Simulation summary

When Cd2 Hg4 Mg2 Se5 Te3 [I4mm, no. 107] is calculated with DFT-HSE06 (remark: doubtful: it includes the strain energy of another functional's geometry), the excess enthalpy over a mechanical mixture of P4mm MgCdHg₂Te₄ and P4mm MgCdHg₂Se₄ is 43.10 meV/atom.